Task: estimate the PBE0 result for CaZn2As2 in P-3m1 (-2% biaxial strain in the (0001) plane).
Answer: calculated direct band gap 2.207 eV